Simulation summary

- ZrMoCS (P63mc), P3m1-type order, 100% pairs of dissimilar atoms: PBEsol volume per atom 13.7 Å^3/atom
- LuTbTe2 (R-3m): PET-OMat-S (machine-learned potential) single-crystal elastic constant C44 50.21 GPa, Voigt-Reuss-Hill Poisson ratio ν_VRH 0.340, polycrystalline longitudinal sound velocity 3.269 km/s, transverse acoustic velocity v_T in polycrystalline form 1.608 km/s, θ_D from elastic constants 175.9 K
- Hf3ZrS8 (C2/m), +3% biaxial strain in the (100) plane: PET-OMat-S+D3(BJ) (machine-learned potential) volume per atom 22.6 Å^3/atom
- VN (P-6m2), in the unit cell of TaN: vdW-DF-cx calculated VBM–CBM gap 0.00 eV [expt.: unstrained VN (NaCl type, Fm-3m): band gap = 0 eV (a metal, no gap)]
- HfPtS4 (P2/m), -2% biaxial strain in the (100) plane: PBE+D3(BJ) longest S–neighbour distance in the first coordination sphere 2.527 Å, lattice strain perpendicular to the (100) planes 1.707 %
- Pt2Pd2GeSi3 (Pm): r2SCAN N(E) within ~0.2 eV of E_F 0.250 states/eV per atom
- wurtzite MgTe (P63mc), at 3 GPa: PBE cell length a 4.494 Å, unit-cell parameter c 7.311 Å, mass per unit volume 3.945 g cm⁻³, ⟨d_NN⟩ 2.747 Å, minimum first-shell coordination distance d_min of Te 2.747 Å, longest Te–neighbour distance in the first coordination sphere 2.753 Å [expt.: MgTe (wurtzite, P63mc) at ambient pressure: a = 4.54, c = 7.39 Å (298 K), density = 3.86 g/cm³ (calculated (X-ray) density)]
- AlRe3 (R-3m): optB88-vdW (remark: doubtful: it includes the strain energy of another functional's geometry) heat of formation 0.09 eV/atom
- InN (F-43m), P = 3 GPa: PET-OMat-S (machine-learned potential) G_H 54.56 GPa, Young's modulus (Voigt–Reuss–Hill average) 144.0 GPa, enthalpy referenced to the hexagonal wurtzite (WZ) structure 5.28 meV atom⁻¹
- SnSiO4 (P21), at 1.5 GPa: rigid-ion Morse (force field) (remark: doubtful: it relaxed to a cell whose proportions differ from the given one's by over 8%) volume per atom 13.8 Å^3/atom
- Hf2ZrO6 (P-3m1): r2SCAN hole conductivity effective mass (directional harmonic mean) 0.712 m_e
- TaW2 (I4/mmm): MACE-MPA-0 (machine-learned potential) heat of formation -0.10 eV/atom
- CuInO2 (I4mm), P = 8 GPa: r2SCAN+D4 N(E) within ~0.2 eV of E_F 0.204 states/eV per atom, Fermi velocity averaged over the Fermi surface 5.513 10⁵ m/s
- CsBaClBr2 (P4/mmm): LAK calculated minimum direct band gap 4.671 eV
- Ta2NbVO10 (Pm), ε_biax = +1% in the (100) plane: PET-OMat-S (machine-learned potential) volume per atom 14.1 Å^3/atom
- VHfSi2 (P21/m): vdW-DF-cx (remark: doubtful: it includes the strain energy of another functional's geometry) heat of formation -0.56 eV/atom
- Sn3SiGe4 (P-43m), +2.4% biaxial strain in the (001) plane: optB88-vdW N(E) within ~0.2 eV of E_F 0.027 states/eV per atom
- NaCoCl3 (Cmcm), ε_biax = +1.6% in the (001) plane: MACE-MPA-0 (machine-learned potential) volume per atom 21.2 Å^3/atom
- VNiP (F-43m): PBEsol cell length a 5.378 Å, mass per unit volume 6.005 g cm⁻³, ⟨d_NN⟩ 2.329 Å, minimum first-shell coordination distance d_min of Ni 2.329 Å, longest Ni–neighbour distance in the first coordination sphere 2.329 Å
- Sc6CoTe2 (P-62m), ε_[0001] = -1.5%, uniaxial: PBEsol mean ε_trans 0.393 %
- WMoO4 (P-421m): MACE-MPA-0 (machine-learned potential) (remark: doubtful: it relaxed to a cell whose proportions differ from the given one's by over 8%) G_H 68.35 GPa, Young's modulus (Voigt–Reuss–Hill average) 184.7 GPa, single-crystal elastic constant C11 232.1 GPa, single-crystal elastic constant C12 171.8 GPa, single-crystal elastic constant C13 182.3 GPa, single-crystal elastic constant C33 389.0 GPa
- ordered In1.5Ga0.5S3 (R3), under biaxial strain of +3% in the (0001) plane, other dimensions fixed: r2SCAN ⟨d_NN⟩ 2.558 Å, minimum first-shell coordination distance d_min of In 2.601 Å, longest In–neighbour distance in the first coordination sphere 2.796 Å
- ordered Ge0.25Si0.75O2 (Immm), +3% [010]/[001] shear strain: rigid-ion Morse (force field) strain energy 3.698 meV atom⁻¹, shear component of the stress tensor 4.577 GPa
- Ca2ZrSnO6 (I4/m): HSE06@PBE calculated VBM–CBM gap 6.06 eV
- ordered Hf0.5Zr0.5O2 (P-4m2): PBEsol calculated VBM–CBM gap 4.22 eV
- In2NAs (P3m1): vdW-DF volume per atom 23.9 Å^3/atom
- Ni3B (Pnma), P = 12 GPa: r2SCAN N(E) within ~0.4 eV of E_F 0.783 states/eV per atom
- MnMoN2 (P-6m2), ε_biax = -1% in the (11-20) plane: HSEsol (remark: doubtful: the cells may be in different spin or electronic states, so their differences needn't come from the stated change) highest spin moment of any atom 3.033 Bohr magnetons
- GeSc2SeTe3 (Imm2): PBE volume per atom 28.3 Å^3/atom
- AlB2-type HfB2, P = 16 GPa: PBE N(E) within ~0.2 eV of E_F 0.095 states/eV per atom
- MgGa2P2 (R-3m), on the lattice of MgGa2As2: PBE N(E) within ~0.2 eV of E_F 0.100 states/eV per atom
- Si2GeC (P63mc), +1.5% biaxial strain in the (0001) plane: LDA N(E_F) 0.179 states/eV per atom, strain energy 4.164 meV atom⁻¹, mean in-plane stress (negative in compression) 3.144 GPa